At the r²SCAN level, IrPtZn5 [P4/mmm, #123] shows an intraband plasma frequency of 6.81 eV, an rms electron group velocity at E_F of 9.86 ×10⁵ m/s, an electrical resistivity times electron MFP of 10.8 ×10⁻¹⁶ Ω m², a ħω_p,min of 5.90 eV, a largest principal value of ω_p of 7.22 eV and a ρλ product along the best axis of 9.48 ×10⁻¹⁶ Ω m².

According to r2SCAN+rVV10, Ba3Sb2P [P-62m, #189] has an effective mass of electrons of 0.22 mₑ.

At the HSE06 level, C15H9ClO [P2_1, #4] shows a calculated band-gap energy of 2.5 eV.

At the r²SCAN level, YRh2 [Fd-3m, #227] shows a main component V_zz of the EFG tensor at Y of 0.00 ×10²¹ V/m², a main component V_zz of the EFG tensor at Rh of -5.54 ×10²¹ V/m² and a η_Q(Rh) of 0.00.

According to r²SCAN, Co5Ni6Pt [Cmmm] has an intraband plasma frequency of 5.82 eV, an rms electron group velocity at E_F of 4.59 ×10⁵ m/s, an electrical resistivity times electron MFP of 9.24 ×10⁻¹⁶ Ω m², a ħω_p,min of 5.70 eV, a largest principal value of ω_p of 5.89 eV and a ρλ product along the best axis of 8.95 ×10⁻¹⁶ Ω m².

At the r2SCAN+rVV10 level, C24H12I4N2 [P-1, #2] shows an electron density-of-states effective mass of 5.0 mₑ, a N_C (300 K) of 2.8e+20 cm⁻³, a CB1–CB2 separation of 0.58 eV, a hole effective mass of 1.8 mₑ, a hole DOS mass m_dh of 4.0 mₑ and an effective density of states for holes at T = 300 K of 2e+20 cm⁻³.

According to r2SCAN+rVV10, Sr3SnS4 [Pmm2, #25] has a d_NN(Sn–S) of 2.72 Å and a d_NN(Sr–S) of 2.97 Å.

At the r2SCAN+rVV10 level, RbAuSe [Cmcm, #63] shows a convex hull distance ΔE_hull of 0.0 meV per atom, an atomization energy per atom of 3.26 eV per atom, a density of 6.40 g/cm3 and an energy of formation including the spin-orbit interaction of -0.800 eV per atom.

According to r²SCAN, NbPt12Sn3 [P4/mmm] has an interband ε_2 at 3 eV of 22 and an interband ε_2 at 5 eV of 8.5.

According to r²SCAN, SrRuZn2Ga [P4/mmm, #123] has an elastic shear modulus of 27.0 GPa, an elastic modulus of 72.7 GPa, a Poisson's ratio of 0.34, a density of 5.88 g/cm3, a bulk modulus (K) of 77.2 GPa and a universal elastic anisotropy (A_U) of 14.

At the r2SCAN+rVV10 level, Cs5Am2S4ICl8 [Immm, #71] shows a S–S nearest-neighbor distance of 2.01 Å, a d_NN(Am–Cl) of 2.68 Å, a d_NN(Cs–Cl) of 3.45 Å and a d_NN(Cs–I) of 3.68 Å.

According to r²SCAN, SrMg2AuSi [I4mm] has a B_0 of 59 GPa.

At the r²SCAN level, LaInPO [R-3m, #166] shows a mean La Bader volume of 19.9 Å³, a mean In Bader volume of 24.7 Å³, a mean P Bader volume of 28.4 Å³ and a mean O Bader volume of 15.2 Å³.

At the r²SCAN level, TiNi2Zn [Fm-3m, #225] shows an interband ε_2 at 3 eV of 26 and an interband ε_2 at 5 eV of 6.0.

At the r²SCAN level, Ba2PdPt2 [C2/c, #15] shows an intraband plasma frequency of 1.90 eV, an rms electron group velocity at E_F of 3.52 ×10⁵ m/s, an electrical resistivity times electron MFP of 53.0 ×10⁻¹⁶ Ω m², a ħω_p,min of 1.37 eV, a largest principal value of ω_p of 2.26 eV and a ρλ product along the best axis of 39.7 ×10⁻¹⁶ Ω m².

At the HSE06 level, RbKV2Cl8 [R-3] shows a largest sphere-integrated V moment magnitude of 1.66 Bohr magnetons.